Calculated properties

compound & symmetry & system & functional & γ_surf [J/m^2] \\
\hline
Co-Cu compound CoCu & P-6m2 & (11-20)-oriented surface, 7.5 Å film & GGA-PBE & 1.9 \\